Calculated properties

Y5MoWS12 (C2) by LDA (remark: doubtful: it includes the strain energy of another functional's geometry) -> energy of mixing from Y5Mo2S12 and Y5W2S12 in the C2/m structure 0.086 meV/atom